Simulation summary

crystal & theory & remark & result & lab value \\
\hline
RuZn3/SiGe(001) Schottky junction & r2SCAN with HSE06 band edges & this method failed its lab check & n-type Schottky barrier height 0.39 eV; p-type Schottky barrier height 0.65 eV & - \\
Pd2Ga/SiGe(110) Schottky junction & r2SCAN with HSE06 band edges & this method failed its lab check & n-type Schottky barrier height 0.78 eV; p-type Schottky barrier height 0.26 eV & - \\
Mg/GaP(001) Schottky junction & r2SCAN with HSE06 band edges & this method failed a lab check: a barrier's change between two contacts on one III–V crystal; this method failed a lab check: a barrier's change between two nitrides or other such compounds on Si or Ge & n-type Schottky barrier height 0.84 eV; p-type Schottky barrier height 1.39 eV & Mg on GaP: Schottky barrier for electrons 1.09 eV (capacitance) \\
Pd/GaN(000-1) Schottky junction & r2SCAN with HSE06 band edges & this method failed its lab check & n-type Schottky barrier height 1.45 eV; p-type Schottky barrier height 1.70 eV & Pd on GaN: Schottky barrier for electrons 0.91 eV (n-type, chemically cleaned, air-exposed, I-V), Schottky barrier for holes 1.5 eV (p-type, chemically cleaned, air-exposed, SXPS) \\
NiSi2 on Si(110), with segregated Se & r2SCAN with HSE06 band edges & this method failed its lab check & n-type Schottky barrier height 0.27 eV; p-type Schottky barrier height 0.85 eV & - \\
Ag(111) coating on AlN(10−10) & r2SCAN+rVV10 with HSE06 band edges & - & n-type Schottky barrier height 3.15 eV & - \\
P213 CoSi(110) on Pm-3m CsAu(110) & r2SCAN+rVV10 with HSE06 band edges & this method failed a lab check: a barrier's change between two metals on one substrate & n-type Schottky barrier height 0.55 eV; p-type Schottky barrier height 0.52 eV & - \\
cubic LuRh2(110)/orthorhombic FeP2(010) & r2SCAN+rVV10 with HSE06 band edges & this method failed a lab check: a barrier's change between two metals on one substrate & n-type Schottky barrier height 0.37 eV; p-type Schottky barrier height 1.24 eV & - \\
ScRh/6H-SiC(0001) Schottky junction & r2SCAN with HSE06 band edges & this method failed its lab check & n-type Schottky barrier height 1.26 eV; p-type Schottky barrier height 1.65 eV & - \\
La/Cd2SeTe(001) Schottky junction & r2SCAN with HSE06 band edges & this method failed a lab check: a barrier's change between two contacts on one III–V crystal; this method failed a lab check: a barrier's change between two nitrides or other such compounds on Si or Ge & n-type Schottky barrier height -0.04 eV; p-type Schottky barrier height 1.14 eV & - \\
In(101) coating on La2SiO5(−101) & r2SCAN+rVV10 with HSE06 band edges & - & n-type Schottky barrier height 2.49 eV & - \\
orthorhombic CoB(001)/tetragonal Cu2HgSiTe4(001) & r2SCAN+rVV10 with HSE06 band edges & this method failed a lab check: a barrier's change between two metals on one substrate & n-type Schottky barrier height 0.37 eV; p-type Schottky barrier height 0.32 eV & - \\